Calculated properties

When an isolated pair of neutral O and Ru atoms (lowest electronic state found, spin-unrestricted) is calculated with scalar-relativistic LDA (remark: unlike r2SCAN's), the number of spin-up minus spin-down electrons with the atoms 0.6 Å apart is 0.00, the number of spin-up minus spin-down electrons with the atoms 1.3 Å apart is 0.00 and the number of spin-up minus spin-down electrons with the atoms 1.5 Å apart is 2. When the reaction In (second layer) + Ge (top layer) → In (top layer) + Ge (second layer) (direct exchange between the top two layers; the two bonded atoms swap places directly, with no adatom or vacancy to help) on bare germanium (001) wafer surface, 2×1 reconstructed (surface cell area 2.56 nm²) is calculated with rev-vdW-DF2//r2SCAN+rVV10 (remark: not checked against measurements), the barrier height with respect to an intermediate is 0.48 eV, the reverse barrier is 0.91 eV and the maximum uphill energy along the reaction pathway, from any state to any later one is 0.52 eV. When an In atom (with a share of the trapped electrons; neighbours O at 2.07, 2.30 and 2.56 Å; H at 2.07 Å; nearest metal In at 2.84 Å; 1.93 Å from the defect) at an O vacancy holding one H (charge -1; as H on metal; the missing O was bonded to 2 In and 1 Zn; nearest metals In at 1.9 Å, In at 2.0 Å, In at 2.6 Å, Ga at 3.2 Å and Ga at 3.3 Å) in a-InGaZnO4 model prepared by cooling at 270 K/ps is calculated with LAK ΔSCF on r2SCAN geometries (remark: not checked against measurements; a learned potential made the glass; metals trap two of the electrons, and in HSE06 such forms are almost never as stable as charge +1; includes a lasting rearrangement of the glass; without the cell's charged background, about 0.2 eV higher per unit of positive charge), the In 3d BE shift vs. mean In BE of the defect-free film is -0.16 eV. When gaseous CF3CFCl is calculated with ωB97M-V//ωB97X-D3(BJ) (remark: not checked against measurements), the electron affinity E(optimized neutral) − E(optimized anion) is 2.10 eV.